Simulation summary

With optB88-vdW on rev-vdW-DF2 geometries, we obtain for an ordered monolayer of the phosphonic acid C11H23O3P (R-PO(OH)2 → RPO3H* + ½ H2, R = undec-10-enyl) on clean cobalt (0001) surface (coverage 3.17 molecules nm⁻², 1 per surface cell) (remark: not checked against measurements; uncertain by about 0.2 μB) an adsorption-induced change in the spin magnetic moment of the ferromagnetic slab of 0.1 μB per molecule.